Simulation summary

- LuNaO2 (space group #166): r2SCANh volume 13 Å³/atom
- CuIn3P2Te2 (space group #115): r2SCAN density 5.39 g/cm³, energy above competing phases 12 meV/atom, cohesive energy 3.16 eV/atom
- HfOZr2 (space group #15): r2SCAN bulk modulus 145 GPa
- C4HfNb2U (space group #160): r2SCAN bulk modulus 234 GPa
- Al14O33Sr12 (space group #82): PBE0 formation energy -3.1 eV/atom
- O2SSc2 (space group #194): AMSET without the carriers' screening of phonons (r2SCAN's bands fitted to HSE06's, with spin-orbit coupling) mobility of electrons at 600 K by AMSET 13 cm²/(V s), peak power factor with electrons at 600 K by AMSET 5.5 μW/(cm K²), Seebeck coefficient with 10¹⁹ electrons per cm³ at 600 K by AMSET -365 μV/K, peak figure of merit with electrons at 600 K for an assumed lattice 0.27, mobility of electrons at 600 K by AMSET along the second-best axis 14 cm²/(V s), rate at which polar phonons scatter electrons in the pure crystal at 600 K 175.5 per ps
- CsPSr (space group #129): HSE06 with spin-orbit coupling where it matters, averaged at 300 K mean hole mass in HSE06 1.09 mₑ
- K4Fe(P3O9)2·4H2O (space group P-1): r2SCAN+U, from the elastic constants longitudinal sound speed of a polycrystal 4.47 km/s, shear sound speed of a polycrystal 2.45 km/s, Debye temperature from the elastic constants 341 K
- Pr5Pd2Bi (space group I4/mcm): r2SCAN+rVV10 volume 29 Å³/atom
- LaCu3S3 (space group R-3): HSE06 theoretical least direct gap 2.36 eV
- ullmannite-type IrSSb: full matrix elements in PBEsol, on HSE06's bands hole mobility from full matrix elements 210 cm²/(V s)
- AgAlSiTe4 (space group #82): HSE06 theoretical least direct gap 2.42 eV, theoretical band gap with spin-orbit coupling 1.64 eV
- BiTeBr (space group P3m1): r2SCAN+D4 net magnetic moment 0.0 μB/atom
- K2TiSi3O9 (space group R3): the Bethe-Salpeter equation (on r2SCAN's bands, from G0W0's gap) theoretical photon energy of the first bright exciton (counted from G0W0's gap) 4.62 eV
- CdMg5O6 (space group #164), temperature: 300: r2SCAN lattice thermal conductivity along c at 300 K by the Boltzmann equation in r2SCAN 6.91 W/(m K)
- Hf2Si2Zr (space group #127): r2SCAN shear modulus 99 GPa, Young's modulus 242 GPa